## (11-20)-oriented PbMn2Cl6 surface in P-31m, #162, thickness t = 12.9 Å
HSE06 results
surface energy: 0.2 J/m2

## (010)-oriented VCr surface in Cmmm, #65, thickness t = 6.2 Å
mBEEF results
surface energy: 3.0 J/m2

## (0001)-oriented Ca4Pt2Pd surface in R-3m, #166, thickness t = 7.9 Å
r2SCAN results
surface energy: 0.6 J/m2

## (110)-oriented Mn2ZnGa surface in Fm-3m, #225, thickness t = 6.2 Å
r2SCAN+rVV10 results
surface energy: 1.5 J/m2

## (10-10)-oriented Ca3PdAl3Ge2 surface in P-62m, #189, thickness t = 12.0 Å
r2SCAN results
surface energy: 1.1 J/m2

## (110)-oriented MnFe2PdNi2 surface in P4/mmm, #123, thickness t = 7.4 Å
r2SCAN results
surface energy: 2.0 J/m2

## MgZr2N in R3m, (11-20) surface, 8.2 Å film
r2SCAN results
surface energy: 1.7 J/m2

## (010)-oriented Fe5PtPdNi3 surface in Amm2, #38, thickness t = 7.2 Å
EAM (force field) results
surface energy: 1.9 J/m2